Computed values

PBEsol predicts that the band of the O-H stretch of hydrogen-bonded OH bonded to two Al and Zn (the lower in wavenumber of 2 such; one mode per cell) at the reacting site after the step O-SiMe3* + ZnEt2 → O-ZnEt* + SiMe3Et (earlier: SiMe3(NMe2) binds at O-H and loses NMe2 as HNMe2) on hydroxylated α-Al2O3(0001) (15.3 bridging OH/nm²) (1.4 nm² per periodic cell) (remark: another conformer than in r2SCAN+rVV10; the product may have lower forms) has a mean length of the bonds involved in the stretch of 0.993 angstrom.

rev-vdW-DF2 gives Si2H6 adsorbed on Ru/Si-terminated CsCl-type RuSi(110) precovered with 14.4 Si per nm² (0.97 nm² cell) (remark: this method missed its lab check on clean surfaces) a surface binding energy of the adsorbate, Eb (negative if bound) of -0.37 eV.

ωB97M-V/SMD//B3LYP-D4 predicts that the aqueous cleavage of the Si-O bond of Si(CH3)(OH)2-OSi(OH)3 (a cluster model of a low-k organosilicate) by HF2⁻ (3 further explicit waters, etchant at 1 mol/L, associative path) (remark: this method missed its lab check) has an electronic energy of the first intermediate (adduct) relative to the separated reactants of -41.4 kJ/mol.

HSE06 gives the O_{i} defect in wurtzite aluminum nitride [P6_3mc, hexagonal] (total magnetic moment 1 μB for q = +1 and 0 μB for q = 0) (remark: the same atoms are lower as another defect) a configuration-coordinate difference ΔQ between the q = +1 and q = 0 equilibrium geometries of 2.72 amu^½ Å and a largest shift in atomic position between the relaxed +1 and 0 charge states of 0.40 angstrom.

RPBE on rescaled r2SCAN geometries gives a freestanding 5.06-nm-thick (110)-oriented thin film of nickel monoaluminide (NiAl) [Pm-3m, cubic] (25-layer slab) a N(EF) of 0.437 states/(eV atom).

detailed balance with unit sticking on r2SCAN+rVV10//rev-vdW-DF2 gives CH3CH(CH3)OH adsorbed on Si/Ti-terminated Ti5Si3(0001) (remark: the same calculation in rev-vdW-DF2 missed its lab check on binding energies; run without spin, with rev-vdW-DF2's change with spin added; the program warned about an electronic state) a log10(k_des/s⁻¹) at 200 °C of 3.2, a log10(k_des/s⁻¹) at 300 °C of 5.4 and a log10(k_des/s⁻¹) at 400 °C of 7.0.

r2SCAN+rVV10 predicts that the reaction Si-CH3 + CH3OH → Si-OCH3 + CH4 of one molecule with one Si-CH3 bond in organosilicate glass (SiCOH) with one methyl group to each Si (modelled as Si22C22O33H66) (at one 1.84 Å bond picked as typical, with the attacked Si bonded to 3 O and 1 C, and the leaving C to 3 H and 1 Si at angles of 110°, 111° and 113° to the bond, in the product) (remark: the glass is a bond-switching model) has a Si–O distance (attacked atom to the molecule's O) of 1.62 angstrom.

r2SCAN+rVV10 predicts that the etch step NF3(g) → 2 F (each on 1 Zr) + F (on 2 Zr) + N (on 1 O), which forms NO, with the surface's Zr-O and Zr-O parted, where the NO is held as a cation (NF3 breaking its N-F bond) on clean m-ZrO2(-111) (1.33 nm² slab cell) has a Bader charge of the reacting Zr at the TS of 2.65 e, a Bader charge of the reacting O at the TS of -1.17 e, a Bader charge of the reacting N at the TS of 0.87 e and a Bader charge of the reacting F at the TS of -0.48 e.

r2SCAN-D4//ωB97X-D3(BJ) predicts that the gas-phase ligand exchange Ti(CH3)Cl3 + Al(C2H5)3 → Ti(C2H5)Cl3 + Al(C2H5)2(CH3) (remark: not checked against measurements) has a TS enthalpy at 298 K relative to separated reactants (singlet pathway, step 2 of 2) of -0.9 kJ/mol.

r2SCAN predicts that the Cu-S pair (Cu on Mo's site and S on Mo's site) in Mo [Im-3m] (108-site supercell, 3.06 Å apart, on lattice sites 3.15 Å apart, sharing 4 host neighbours) has a d_min(S-Mo) of 2.54 angstrom and an off-center displacement of S of 0.26 angstrom.

DD-PBE0 on HSE06 geometries gives a Ta_{Hf}-S_{O} pair in m-hafnium oxide (charge 0, spin 1/2, on the O site with 3 Hf at a mean 2.08 Å, about C1 symmetry, nucleus: Hf with 7 O at 2.04 to 2.23 Å, 3.49 Å from the atom with the most spin) a N↑ − N↓ in the atom's Voronoi cell of 0.006 electrons.

PBEsol ΔSCF on r2SCAN geometries predicts that an O atom (bonded to 2 Ti at 1.92 to 2.11 Å and 1 Hf at 2.07 Å; 2.9 Å from the defect's centre; 1.8 Å into the monoclinic HfO2(010) from the electrode's outer plane) at N on O's site (1.5 Å into the monoclinic HfO2(010) from the electrode's outer plane) in a stack of m-HfO2(010) with TiN(001) top and bottom electrodes and 7.5 additional O atoms per nm² (remark: atoms' shifts narrowly missed their lab check; one small model of the interface; includes a wider rearrangement of the stack; the oxide's binding energies are probably too high) has an O 1s CEBE (zero at EF, scale calibrated to one measured line) of 529.59 eV.